Calculated properties

compound & symmetry & system & method & result \\
\hline
Ga4B2P5Sb & P3m1 & neutral Ga vacancy (site 1 of 4), 36-atom cell & rev-vdW-DF2 & DOS within ~0.4 eV of EF 0.159 states/eV per atom \\
ordered Cd0.5Zn0.5Se & P3m1 & (11-20) face, 12.4 Å film & PBEsol & E_vac − E_VBM 5.69 eV \\